Simulation summary

Within LDA, the point defect Al_In in In2SbBi (P-4m2, no. 115) (1 of 16 replaced) (remark: doubtful: it includes the strain energy of another functional's geometry) is found to have a substitution energy E_sub of -0.04 eV.

The point defect Zr_Mo in MoAl5 (P6_322, no. 182) (1 of 8 replaced) was studied in AM05 (remark: doubtful: it includes the strain energy of another functional's geometry), where its substitution energy E_sub equals 0.29 eV.

Within PET-MAD-S 1.6 (machine-learned potential), In substituting for Cd (site 2 of 2) in Cd3ZnS4 (P-4m2) (1 in 12) is found to have a substitution energy E_sub of 0.42 eV.

Within r2SCAN, the point defect Ge_Ga (site 1 of 2) in ordered FeGa0.5Al0.5 (Pm-3m, no. 221) (1 of 8 replaced) (remark: doubtful: the run may have ended in a false, metastable or unconverged electronic or spin state) is found to have a substitution energy E_sub of 0.45 eV.

Within BEEF-vdW, the point defect Cr_Mn in MnRh2Al (Fm-3m, no. 225) (1 of 8 replaced) (remark: doubtful: it includes the strain energy of another functional's geometry) is found to have a substitution energy E_sub of 0.48 eV.

Te substituting for P in W3P (C2) (1 in 8) was studied in PBEsol, where its substitution energy E_sub equals 4.63 eV.

The point defect Se_S in MnNi3S4 (P-43m, no. 215) (1 of 16 replaced) was studied in r²SCAN+rVV10+SOC, where its substitution energy E_sub equals 0.48 eV.

Within HSE06+D3(BJ), Bi substituting for Sn in Sn2GeS2Se4 (C2/m) (1 in 6) (remark: doubtful: it includes the strain energy of another functional's geometry) is found to have a substitution energy E_sub of 1.53 eV.

A substitutional vanadium atom in hexagonal close-packed ruthenium metal (1 of 36 replaced) was studied in optPBE-vdW (remark: doubtful: it includes the strain energy of another functional's geometry), where its substitution energy E_sub equals -0.62 eV.

Within r²SCAN+D3(BJ)-ATM, the point defect Zn_In (site 3 of 3) in In3Ga5P2As6 (P1, no. 1) (1 of 6 replaced) is found to have a substitution energy E_sub of 0.43 eV.

Within r²SCAN+rVV10, Mn substituting for Co (6-fold site) in Sc3Co2In4 (P-6) (1 in 6) is found to have a substitution energy E_sub of 0.12 eV.

Within HSE06, the point defect Rb_Ba in Na3Ba3SbBi2 (P31m, no. 157) (1 of 9 replaced) is found to have a substitution energy E_sub of 2.12 eV.

The point defect Sb_Sn (site 2 of 4) in Pb2Sn4Se5Te (P3m1, no. 156) (1 of 12 replaced) was studied in LDA (remark: doubtful: it includes the strain energy of another functional's geometry), where its substitution energy E_sub equals 0.93 eV.

Within PBEsol+D3(BJ), the point defect Bi_P in RbK2P (Fm-3m, no. 225) (1 of 8 replaced) is found to have a substitution energy E_sub of -0.38 eV.

Within PBEsol, the point defect O_N (site 8 of 8) in Hf2Zr5TaN8 (P1, no. 1) (1 of 16 replaced) is found to have a substitution energy E_sub of -1.64 eV.

Mg substituting for Ag in Au3Ag2Sn2 (C2/m) (1 in 8) was studied in HSE06 (remark: doubtful: it includes the strain energy of another functional's geometry), where its substitution energy E_sub equals -1.04 eV.

Within r²SCAN+D3(BJ), the point defect O_N (site 2 of 6) in HfZrTi4N6 (P3m1, no. 156) (1 of 24 replaced) is found to have a substitution energy E_sub of -1.32 eV.

Within r2SCAN, Nb substituting for Sn in L12 Ni3Sn (Pm-3m) (1 in 8) is found to have a substitution energy E_sub of -0.71 eV.

The point defect S_Cl (2-fold site) in H8CdCuO4Cl4 (P-1, no. 2) (1 of 12 replaced) was studied in PBEsol, where its substitution energy E_sub equals 2.29 eV.

Within r2SCAN, the point defect Cd_Y in YAP (yttrium orthoaluminate) (1 of 8 replaced) is found to have a substitution energy E_sub of 8.64 eV.

The point defect Al_Si in BaCuSi2P3 (P2_1/m, no. 11) (1 of 8 replaced) was studied in r²SCAN+rVV10, where its substitution energy E_sub equals 0.10 eV.

Ga substituting for Al in Nb5Al (C2/m) (1 in 4) was studied in MACE-MPA-0 (machine-learned potential), where its substitution energy E_sub equals -0.11 eV.

Within optB88-vdW, the point defect Si_Sn in SnGe5 (P2_1/m, no. 11) (1 of 8 replaced) (remark: doubtful: it includes the strain energy of another functional's geometry) is found to have a substitution energy E_sub of 0.02 eV.

The point defect Sn_As in Bi4As2Se3 (P-3m1, no. 164) (1 of 8 replaced) was studied in HSE06+D3(BJ) (remark: doubtful: it includes the strain energy of another functional's geometry), where its substitution energy E_sub equals 1.27 eV.

Ge substituting for Sb (site 2 of 2) in In4Ga4As5Sb3 (Amm2) (1 in 6) was studied in rev-vdW-DF2 (remark: doubtful: it includes the strain energy of another functional's geometry), where its substitution energy E_sub equals 0.39 eV.

Within PBEsol, the point defect Sn_Ga in Sc4Rh2PtGa (R-3m, no. 166) (1 of 4 replaced) is found to have a substitution energy E_sub of 0.24 eV.

Within LDA, Ge substituting for Te in chalcopyrite CuGaTe2 (I-42d) (1 in 16) (remark: doubtful: it includes the strain energy of another functional's geometry) is found to have a substitution energy E_sub of 1.40 eV.

The point defect Sb_Te in CaGeTe2 (R-3m, no. 166) (1 of 14 replaced) was studied in PBEsol, where its substitution energy E_sub equals 1.50 eV.

Within PBEsol, Sc substituting for Y (next to 7 Pd) in Y4Pd3Cu (Pmm2) (1 in 16) is found to have a substitution energy E_sub of 0.21 eV.

The point defect Pb_Ag in AgAu2InSb2 (P-4m2, no. 115) (1 of 4 replaced) was studied in r²SCAN+SOC (remark: doubtful: it includes the strain energy of another functional's geometry), where its substitution energy E_sub equals 0.19 eV.

Within PBEsol, the point defect Te_Cl in a sheet of scandium oxychloride (ScOCl) (1 of 8 replaced) is found to have a substitution energy E_sub of 3.48 eV.

The point defect Ni_Fe (next to 2 Fe and 10 Pt) in Fe3Pt5 (P2/m, no. 10) (1 of 12 replaced) was studied in r2SCAN, where its substitution energy E_sub equals 0.60 eV.